Simulation summary

When a neutral missing As atom (VAs) (next to 3 Al and 1 Ga) in gallium aluminum arsenide (GaAl2As3) [P3m1, No. 156] (24-atom cell, from the pure elements) is calculated with rSCAN (remark: doubtful: it includes the strain energy of another functional's geometry), the formation enthalpy is 4.21 eV.